First-principles data

formula  space group  case  functional  remark  unpaired-spin count for q = -1  unpaired-spin count for q = -2  m_loc(Au), q = -1, PAW-sphere projection [μB]
Ga3AlP4  P-43m  Au on Ga's site, an ordered alloy  r2SCAN meta-GGA  the spin is unsure  1  0.0  0.19